* clean (2×2)-reconstructed InN(000-1) with indium adatoms, reaction CH4(g) → CH3* + H* (dissociative adsorption; CH3 goes to the In adatom and H to the N rest atom) at an adatom and the nearest rest atom (bare In and bare N), A = 1.30 nm² per surface cell: r2SCAN+rVV10 C-In distance at the transition state (a bond that the reaction forms) 4.21 Å, H-N distance at the transition state (a bond that the reaction forms) 1.29 Å, C-H distance at the transition state (a bond that the reaction breaks) 1.29 Å, lower bound on the transition state's imaginary frequency 1385 cm-1